Simulation summary

(11-20) La2PtPd surface (#166), t_film = 4.2 Å by HISS => density of states within about 0.2 eV of the Fermi energy 0.789 states/eV per atom
Co4Cu (#139) by DFT (r2SCAN) => lattice constant a 2.494 Å, c lattice constant 17.67 Å
SrNiAl2 (#63), silicon dopant on an aluminum site (SiAl), sublattice concentration 1/16 by DFT (PBEsol) => density of states within about 0.4 eV of the Fermi energy 0.509 states/eV per atom
InGa3Se3S (Pm), sheet, 2 layers by PBEsol+D3(BJ) (remark: doubtful) => IP 5.7 eV
InAl2BP4 (R3m), neutral B vacancy, 32-atom cell, from the pure elements by DFT (PBEsol) (remark: doubtful) => formation energy 1.0 eV
pyrite-type palladium dinitride by hybrid DFT (HSE06) => theoretical largest spacing between adjacent energy levels near the Fermi level 0.256 eV, theoretical electronic gap between occupied and empty levels 0.256 eV
In2Ga2P3Sb (P1), neutral In-on-P antisite (next to 1 Ga and 3 In), 32-atom cell by AM05 => theoretical electronic gap between occupied and empty levels 0.000 eV
K2Rb2CdP2 (#160) by PET-OMat-S (machine-learned potential) => transverse wave speed cT in a polycrystalline solid 1.609 km s⁻¹, θD from elastic constants 157.5 K
Hf6MnAs2 (#189), silicon dopant on an arsenic site (SiAs), sublattice concentration 1/6 by hybrid DFT (HSE06) => density of states within about 0.4 eV of the Fermi energy 0.442 states/eV per atom, DOS spin polarization near EF 19.66 %, total spin magnetic moment of the cell 10.57 Bohr magnetons, maximum local spin moment 3.541 Bohr magnetons
Ti3GaAl2, (100) film, ~8 Å thick ({112} of the parent tetragonal lattice), outermost Al replaced by Sn by WC+SOC => density of states within about 0.2 eV of the Fermi energy 0.986 states/eV per atom
Ga3P2As (#21), neutral phosphorus vacancy defect (VP) (site 2 of 3), supercell size: 24 atoms, reference: pure elements by PET-OMat-S+D3(BJ) (machine-learned potential) => formation energy 3.2 eV
(11-20) Au3Sb2 surface (#166), t_film = 7.9 Å by rev-vdW-DF2 (remark: doubtful: it includes the strain energy of another functional's geometry) => E_surf 0.8 J/m²